reaction of Si(OSiH3)3–OH (model compound for SiO2) with H3PO4 and the H3O⁺ ion that cleaves the Si–O linkage in water, 3 further explicit waters, etchant at 1 mol/L, its parts already together, associative path
functional: ωB97M-V/C-PCM//B3LYP-D4
remark: this method missed its lab check; the change with temperature is unreliable
log10 of the Eyring rate per bond in s⁻¹ (80 °C, 1 mol/L of preassociated etchant): -0.4
log10 of the Eyring rate per bond in s⁻¹ (160 °C, 1 mol/L of preassociated etchant): 0.0

oxidation of the In–N bond in the InN cluster model InCl2(H2O)-NH2 by H2O2 in aqueous solution, 3 further explicit waters, etchant at 1 mol/L, multistep oxidation
functional: ωB97M-V/C-PCM//B3LYP-D4
remark: this method missed its lab check; probably too high, as this functional overestimates saddles with a long O-O bond; the metal has fewer neighbors than in many solids, so may react far more easily than its film; the metal may hold too few waters; ωB97M-V's barriers on metals are below measured ones
log10 of the Eyring rate per bond in s⁻¹ (25 °C, 1 mol/L of etchant): -12.6

aqueous-phase hydrolytic cleavage of the Si–H bond of SiH3-H with H3O⁺ as the acid, 3 further explicit waters, etchant at 1 mol/L, direct path with no adduct
functional: PBE0-D3(BJ)/SMD//B3LYP-D4
remark: this method missed its lab check; the change with temperature is unreliable; probably too high, as the hydronium must stay beside the bond
log10 of the Eyring rate per bond in s⁻¹ (80 °C, 1 mol/L of etchant): -6.8
log10 of the Eyring rate per bond in s⁻¹ (160 °C, 1 mol/L of etchant): -4.7

aqueous H2O2 oxidation, with NH3 participating, of the Si–Ge bond in a cluster mimicking SiGe (SiH3-GeH3), 3 further explicit waters, etchant at 1 mol/L, its parts already together, multistep oxidation
functional: PBE0-D3(BJ)/SMD//B3LYP-D4
remark: this method missed its lab check; the change with temperature is unreliable; ωB97M-V's barriers for Ge and SiGe are far above those from measured etch rates
log10 of the Eyring rate per bond in s⁻¹ (80 °C, 1 mol/L of preassociated etchant): 0.6

the aqueous cleavage of the Ge-O bond of Ge(GeH3)2(OH)-OGeH3 (a cluster model of germanium's native oxide) by HCl, 3 further explicit waters, etchant at 1 mol/L, its parts already together, associative path
functional: ωB97M-V/C-PCM//B3LYP-D4
remark: this method missed its lab check; the change with temperature is unreliable
log10 of the Eyring rate per bond in s⁻¹ (80 °C, 1 mol/L of preassociated etchant): 9.6

NH4⁺-assisted cleavage by F⁻ of the Si–O bond in a Si(OSiH3)3-OSiH3 cluster representing SiO2 in water, 3 further explicit waters, etchant at 1 mol/L, its parts already together, associative path
functional: LC-ωPBE-D3(BJ)/SMD//B3LYP-D4
remark: this method missed its lab check; the change with temperature is unreliable
log10 of the Eyring rate per bond in s⁻¹ (80 °C, 1 mol/L of preassociated etchant): -1.3

acid attack by aqueous H3O⁺ on Si(OH)3-OH that hydrolyzes its Si-O bond, 1 further explicit water, etchant at 1 mol/L, associative path
functional: DLPNO-CCSD(T)/CBS//B3LYP-D4 plus ωB97M-V/SMD solvation
remark: this method missed its lab check; the change with temperature is unreliable; with so few waters the barrier may be far off
log10 of the Eyring rate per bond in s⁻¹ (80 °C, 1 mol/L of etchant): 3.0
log10 of the Eyring rate per bond in s⁻¹ (160 °C, 1 mol/L of etchant): 3.5

aqueous oxidation of the Si-As bond of SiH2(OH)-AsH2 (a cluster model of arsenic-doped silicon) by ClO⁻, 3 further explicit waters, etchant at 1 mol/L, one-step oxidation
functional: ωB97M-V/C-PCM//B3LYP-D4
remark: this method missed its lab check; the change with temperature is unreliable; only the oxidant's O transfer was searched, and its Cl transfer may be much faster
log10 of the Eyring rate per bond in s⁻¹ (80 °C, 1 mol/L of etchant): 6.2

oxidation of the Si-Ge bond in the SiGe cluster model Si(GeH3)(OH)F-GeH3 by aqueous peracetic acid, 3 further explicit waters, etchant at 1 mol/L, multistep oxidation
functional: ωB97M-V/C-PCM//B3LYP-D4
remark: this method missed its lab check; the change with temperature is unreliable; ωB97M-V's barriers for Ge and SiGe are far above those from measured etch rates
log10 of the Eyring rate per bond in s⁻¹ (80 °C, 1 mol/L of etchant): 0.8

Si-O hydrolysis of SiF3-OHf(OH)3(aq) by H2O (Hf silicate cluster), 3 further explicit waters, in pure water, associative path
functional: r²SCAN-D4/SMD//B3LYP-D4
remark: this method missed its lab check; the change with temperature is unreliable; the metal has fewer neighbors than in many solids, so may react far more easily than its film; the metal may hold too few waters; forms with a further bridge, which can be much lower, were left out
log10 of the Eyring rate per bond in s⁻¹ (80 °C, in pure water): 6.1
log10 of the Eyring rate per bond in s⁻¹ (160 °C, in pure water): 7.2

aqueous cleavage of the Si-O bond of Si(CH=CH2)(CH3)2-OSiH3 (a cluster model of a silylated oxide or low-k film) by H3PO4, 3 further explicit waters, etchant at 1 mol/L, direct path with no adduct
functional: r²SCAN-D4/SMD//B3LYP-D4
remark: this method missed its lab check; the change with temperature is unreliable
log10 of the Eyring rate per bond in s⁻¹ (80 °C, 1 mol/L of etchant): -2.9
log10 of the Eyring rate per bond in s⁻¹ (160 °C, 1 mol/L of etchant): -1.8

aqueous reaction Si(NH2)3-NH2 + F⁻ (Si–N cleavage, SiN_x cluster model), 4 further explicit waters, etchant at 1 mol/L, associative path
functional: PBE0-D3(BJ)/SMD//B3LYP-D4
remark: this method missed its lab check; the change with temperature is unreliable; ωB97M-V's Si-N barriers are far below those from measured etch rates
log10 of the Eyring rate per bond in s⁻¹ (80 °C, 1 mol/L of etchant): 3.1